According to transition-state theory on rev-vdW-DF2//r2SCAN+rVV10, tetrakis(tert-butoxo)hafnium adsorbed on a full inhibitor layer of acetylacetone (enol) (bound by Hacac → C5H7O2* + ½ H2; 2.7 per nm²), less one molecule per cell, on clean Cu(111) surface (1.48 nm² cell, gas at 10 Pa) (remark: not checked against measurements; the inhibitors move aside, over an unknown barrier; with estimated vibrations) has a log10 of the equilibrium fractional coverage by the intact molecule at 250 °C, ignoring reactions of -9.3. According to transition-state theory on r2SCAN+rVV10, tetrakis(dimethylamido)hafnium adsorbed on a full inhibitor layer of 3-hexyne (bound by hexyne + H* → C6H11*; 2.7 per nm²) on amorphous TiO2 with 4.1 OH per nm² (1.46 nm² cell, gas at 10 Pa) (remark: not checked against measurements; one patch of a glass that a learned potential made; with estimated vibrations) has a log10 of the equilibrium fractional coverage by the intact molecule at 250 °C, ignoring reactions of -9.6. According to transition-state theory on ωB97M-V//r2SCAN+rVV10, aniline adsorbed on amorphous SiO2 with 4.1 Si-CH3 groups/nm² (1.45 nm² cell, gas at 10 Pa) (remark: not checked against measurements; one patch of a glass that a learned potential made; the slab may have a lower form) has a log10 of the equilibrium fractional coverage by the intact molecule at 250 °C, ignoring reactions of -4.8. At the transition-state theory on rev-vdW-DF2//r2SCAN+rVV10 level, tetrakis(dimethylamido)hafnium adsorbed on a full inhibitor layer of 1,3-dimethylimidazol-2-ylidene (bound by IMe → C5H7N2* + ½ H2; 3.4 per nm²) on clean W(110) surface (1.48 nm² cell, gas at 10 Pa) (remark: not checked against measurements; with estimated vibrations) shows a log10 of the equilibrium fractional coverage by the intact molecule at 250 °C, ignoring reactions of -10.5. According to transition-state theory on rev-vdW-DF2//r2SCAN+rVV10, MoOCl4 adsorbed on native oxide of tungsten, modeled as amorphous WO3 with 4.1 OH per nm² (1.46 nm² cell, gas at 10 Pa) (remark: not checked against measurements; one patch of a glass that a learned potential made) has a log10 of the equilibrium fractional coverage by the intact molecule at 250 °C, ignoring reactions of -6.3. At the transition-state theory on rev-vdW-DF2//r2SCAN+rVV10 level, Mo(C6H6)2 adsorbed on a full inhibitor layer of (dimethylamino)trimethylsilane (bound by SiMe3(NMe2) + H* → SiC3H9* + C2H7N; 2.7 per nm²) on amorphous Al2O3 with 7.2×10¹⁴ OH/cm² (1.11 nm² cell, gas at 10 Pa) (remark: not checked against measurements; a structure isn't fully relaxed; one patch of a glass that a learned potential made; the slab has a lower form; with estimated vibrations) shows a log10 of the equilibrium fractional coverage by the intact molecule at 250 °C, ignoring reactions of -8.1. At the transition-state theory on r2SCAN+rVV10 level, (cyclopentadienyl)trimethoxohafnium adsorbed on a full inhibitor layer of aniline (bound by aniline → C6H6N* + ½ H2; 1.9 per nm²), less one molecule per cell, on bare Ru(0001) (1.57 nm² cell, gas at 10 Pa) (remark: not checked against measurements; with estimated vibrations) shows a log10 of the equilibrium fractional coverage by the intact molecule at 250 °C, ignoring reactions of -0.1. At the transition-state theory on rev-vdW-DF2//r2SCAN+rVV10 level, methoxo(methyl)bis(methylcyclopentadienyl)hafnium adsorbed on a full inhibitor layer of trimethoxy(propyl)silane (bound by Si(nPr)(OMe)3 + H* → SiC5H13O2* + CH4O; 2.5 per nm²) on amorphous HfO2 with 6.7×10¹⁴ OH/cm² (1.19 nm² cell, gas at 10 Pa) (remark: not checked against measurements; one patch of a glass that a learned potential made; with estimated vibrations) shows a log10 of the equilibrium fractional coverage by the intact molecule at 250 °C, ignoring reactions of -8.8.